Calculated properties

ordered RuGe0.5Si0.5 (space group #123) by DFT-r2SCAN → CIELAB lightness L* 72, redness (a*) 3, b* (CIELAB color) -4, CIELAB chroma 5
C18H28N2Si2 (space group #2) by r2SCAN+rVV10 → conduction-band density-of-states effective mass 5.1 m_e, 300 K effective density of conduction-band states NC 2.9e+20 cm^-3, energy difference between the first and second conduction bands 0.25 eV, hole effective mass mh* 4.0 m_e, mdh* 6.5 m_e, valence-band effective DOS at room temperature 4.1e+20 cm^-3